Calculated properties

| Crystal | Case | Theory | Closest Ni-Rh approach [Å] | Nearest-neighbor Ni-Ni distance (shortest) [Å] | QTAIM (Bader) atomic charge of the Ni solute [e] | GB expansion along the plane normal, referenced to the clean GB [Å] |
|---|---|---|---|---|---|---|
| Ni at the Σ9 (221)[1-10] symmetric tilt grain boundary in fcc Rh | substituting for Rh, 4.62 solute atoms per nm² | DFT-r2SCAN | 2.59 | 2.69 | 0.24 | -0.08 |